Simulation summary

At the rev-vdW-DF2 level, SiH3CH3(ad) → SiH2CH3(ad) + H(ad) on Ni/Si-terminated NiSi(111) precovered with 6.9 × 10¹⁴ Cl atoms/cm² (1.16 nm² of surface per periodic cell) (remark: the saddle has no imaginary mode on a rigid slab; the surface itself rearranges) shows a Si-H distance in the transition state (breaking bond) of 2.10 Å, a net Bader charge on the adsorbate in the transition state of -0.12 e and a zero-point correction to the forward barrier of -0.09 eV. At the rev-vdW-DF2 level, Si3H8(ads) → SiH3SiHSiH3(ads) + H(ads) on tetragonal WSi2(112) (Si termination, Si precoverage 9.6 nm⁻²) (1.24 nm² of surface per periodic cell) shows a Si-H distance in the transition state (breaking bond) of 1.66 Å, a magnitude of the transition state's imaginary frequency (rigid slab) of 118 cm-1, a net Bader charge on the adsorbate in the transition state of -0.21 e and a zero-point correction to the forward barrier of -0.06 eV.